DFT results

| Compound | Symmetry | Theory | Shear modulus [GPa] | Young's modulus [GPa] |
|---|---|---|---|---|
| L12 NbZn₃ | - | r2SCAN+rVV10 | 84 | 211 |
| Cd2SnSiP4 | I-4 | r2SCAN+rVV10 | 36 | 92 |
| sodium silicide | No. 15 | r2SCAN+rVV10 | 13 | 32 |
| Sc₃Zn₃O | No. 227 | r2SCAN | 83 | 199 |
| Zr₆N | No. 164 | r2SCAN | 50 | 131 |
| HfSe₅ | No. 63 | r2SCAN+rVV10 | 15 | 39 |
| AsS | Pbcn | r2SCAN+rVV10 | 16 | 39 |
| sodium stannate trihydrate | No. 147 | r2SCAN+rVV10 | 24 | 59 |